Hf3NbAl2 in P-3m1 | MACE-MPA-0 (machine-learned potential) | lowest optical phonon at the zone centre (negative if imaginary) 59.66 cm⁻¹
Rh₃Pd₃Zn₃InGa₂ in Cmm2, no. 35 | PET-OMat-S (machine-learned potential) | volume 14.8 Å³/atom